First-principles data

We ran PBE0 on a 2D sheet of MgCdI4 and found that its E_vac − E_CBM is 3.21 eV.
We ran PW91 on CeLaFe2Pb2 [P4mm] (remark: doubtful) and found that its electronic DOS in a window of about ±0.2 eV centered on the Fermi energy is 1.811 states/eV per atom, its spin polarization around the Fermi energy is -49.57 % and its largest on-site spin moment is 1.875 Bohr magnetons.